Task: estimate the harmonic transition-state theory on RPBE//rev-vdW-DF2 result for the surface reaction CO2(a) → CO(a) + O(a) on Ir(211) at a pre-existing CO coverage of 9.1 nm⁻² (1.09 nm² of surface per periodic cell).
Answer: log10 of the reverse rate coefficient in s⁻¹ per surface site at 300 °C, for unit coverages of the reacting species 7.0 and log10 of the probability of reaction per impinging gas molecule at 300 °C, provided the layer does not block it -22.7

Task: estimate the harmonic transition-state theory on r2SCAN+rVV10//rev-vdW-DF2 result for HCl* dissociation into Cl* and H* on N-precovered, Si-terminated tetragonal WSi2(112) (7.2 N/nm²) (1.24 nm² of surface per periodic cell) (remark: the same calculation in rev-vdW-DF2 missed its lab check on clean surfaces' barriers; the surface itself rearranges; the saddle has no imaginary mode on a rigid slab).
Answer: log10 of the reverse rate coefficient in s⁻¹ per surface site at 300 °C, for unit coverages of the reacting species -5.5